Computed values

With DFT-PBEsol, we obtain for 3C-silicon carbide a ΔE (vs. R3m phase) of 0.22 meV/atom.